Calculated properties

[r²SCAN+rVV10] Si(100)-(2×1), with one H on each dimer atom, carrying the product of Mo(PhEt)2 → Mo(PhEt)* + PhEt (with further changes of bonds), reaction MoH2(PhEt)* + H2 → MoH3(PhEt·H)*, A = 1.18 nm² per cell (remark: the precursor's own reaction is doubtful): lower limit of the transition-state imaginary frequency = 1006 cm^-1, ΔE_ZPE of the transition state with respect to the isolated reactants = 0.11 eV